Computed values

crystal  symmetry  theory  result
AgRhSe2  C2/m  r2SCAN  occupation n_4d per Ag atom 9.8; normalized first moment of the occupied Ag 4d projected density of states about the VBM -3.99 eV; occupation n_4d per Rh atom 8.0; normalized first moment of the occupied Rh 4d projected density of states about the VBM -2.51 eV; occupation n_4p per Se atom 4.5; normalized first moment of the occupied Se 4p projected density of states about the VBM -3.55 eV
Ba2Co2Ge2N  P-1  r2SCAN  occupation n_5p per Ba atom 6.0; occupied Ba 5p band center relative to the Fermi level -13.66 eV; occupation n_3d per Co atom 7.8; occupied Co 3d band center relative to the Fermi level -2.22 eV; occupation n_4s per Ge atom 1.6; occupied Ge 4s band center relative to the Fermi level -8.59 eV
Bi17W3O34  P1  r²SCAN+U  occupation n_6s per Bi atom 1.7; normalized first moment of the occupied Bi 6s projected density of states about the VBM -9.75 eV; occupation n_6p per Bi atom 1.4; normalized first moment of the occupied Bi 6p projected density of states about the VBM -5.02 eV; occupation n_5d per W atom 3.0; normalized first moment of the occupied W 5d projected density of states about the VBM -5.98 eV
BaRhSn  P2_13  r2SCAN  occupation n_5p per Ba atom 6.0; occupied Ba 5p band center relative to the Fermi level -13.74 eV; occupation n_4d per Rh atom 8.7; occupied Rh 4d band center relative to the Fermi level -1.94 eV; occupation n_5s per Sn atom 1.6; occupied Sn 5s band center relative to the Fermi level -7.41 eV
La3SnAs  Pnma  r²SCAN+rVV10  occupation n_5p per Sn atom 3.0; occupied Sn 5p band center relative to the Fermi level -1.42 eV; occupation n_4s per As atom 1.4; occupied As 4s band center relative to the Fermi level -10.53 eV; occupation n_4p per As atom 3.6; occupied As 4p band center relative to the Fermi level -2.75 eV
RbPaOSe2  P2_1/m  r²SCAN+rVV10  occupation n_2p per O atom 4.4; normalized first moment of the occupied O 2p projected density of states about the VBM -2.97 eV; occupation n_4p per Se atom 4.5; normalized first moment of the occupied Se 4p projected density of states about the VBM -1.07 eV
RbSnF3  Pmmn  r²SCAN+rVV10  occupation n_2p per F atom 5.7; normalized first moment of the occupied F 2p projected density of states about the VBM -3.39 eV
Sr2Rh  Pnma  r2SCAN  occupation n_4d per Rh atom 9.1; occupied Rh 4d band center relative to the Fermi level -1.36 eV
LaRh2Zn2B  P4/mmm  r2SCAN  occupation n_3d per Zn atom 9.9; occupied Zn 3d band center relative to the Fermi level -7.30 eV; occupation n_2p per B atom 2.4; occupied B 2p band center relative to the Fermi level -3.93 eV
Cs3PrEr2Te6  C2/m  r²SCAN+rVV10  occupation n_5p per Te atom 4.8; normalized first moment of the occupied Te 5p projected density of states about the VBM -1.61 eV
NaLuAs2O7  C2  r2SCAN  occupation n_4p per As atom 1.2; normalized first moment of the occupied As 4p projected density of states about the VBM -4.44 eV; occupation n_2p per O atom 5.0; normalized first moment of the occupied O 2p projected density of states about the VBM -2.04 eV
YMg2Rh3  P-3m1  r2SCAN  occupation n_4d per Y atom 2.2; occupied Y 4d band center relative to the Fermi level -2.58 eV; occupation n_4d per Rh atom 8.7; occupied Rh 4d band center relative to the Fermi level -1.99 eV